Compound & Case & Theory & Remark & Shortest Al–Ru bond [Å] & Al-Ru bond length (max) [Å] & Smallest bond length d(Al–Al) [Å] & max. Al-Al bond distance [Å] & Length of the Al-C bond to the adsorbed species [Å] \\
\hline
bare RuAl(110) & surface Al atom (bonded to 6 Ru and 3 Al, and to C of the adsorbate; level with the adsorbate-free surface's top heavy atom) beside reacted CF (split into C (on Al and Ru) and F (on Al and Ru)), coverage 1.00 per nm² & r2SCAN+rVV10 & other products may be lower & 2.53 & 2.61 & 2.92 & 3.01 & 2.36 \\